DFT (r2SCAN) predicts that orthorhombic Ca2LaVO6 (Cmc21, orthorhombic) has a magnetic moment of 0.00 μ_B/atom.

DFT (r2SCAN) gives tetragonal MnCo2PdN (P4/mmm, tetragonal) a ρ_calc of 8.56 g cm⁻³, a decomposition energy (negative if stable) of 30 meV atom⁻¹, a crystal binding energy relative to isolated atoms of 4.54 eV atom⁻¹ and a total density of states (TDOS) at EF of 0.50 per eV per atom.

hybrid DFT (HSE06) gives rhombohedral Ac2NiCoO6 (R-3, rhombohedral) a heat of formation of -2.40 eV atom⁻¹.

DFT (r2SCAN) gives orthorhombic ZrFeP (Pnma, orthorhombic) a magnetic moment of 0.00 μ_B/atom.